Simulation summary

hybrid DFT (HSE06) run on O vacancy holding two H in amorphous In-Ga-Zn oxide (In:Ga:Zn = 4:1:1), 7 sampled sites that can trap electrons, Fermi level at the conduction band minimum (remark: a learned potential made the glass; not checked against measurements) finished: share of sites whose stable charge is +2 = 100 %
HISS run on an O vacancy holding two H in amorphous In-Zn oxide (In:Zn = 1:5), 6 sampled sites that can trap electrons, Fermi level at the conduction band minimum (remark: a learned potential made the glass; not checked against measurements) finished: share of sites whose stable charge is +2 = 83 %, share of sites whose stable charge is 0 = 17 %